When a substitutional gold impurity at the silicon site in alpha-quartz SiO₂ (in its lowest form at each charge) is calculated with HSE (remark: depends on the cell's size; not checked against measurements), the pressure coefficient of ε(+1/0) − EV is 75 meV/GPa and the rate of change with pressure of EC − ET for the (+1/0) level is 30 meV/GPa.

When a defect pair of a substitutional calcium impurity at the lanthanum site and a substitutional calcium impurity at the lanthanum site in rhombohedral LaAlO₃ (space group R3̄c, No. 167) (in its lowest form at each charge) is calculated with HSEsol (remark: rough, as the host's stress is far from linear; not checked against measurements), the pressure coefficient of ε(0/-1) − EV is -20 meV/GPa and the rate of change with pressure of EC − ET for the (0/-1) level is 9 meV/GPa.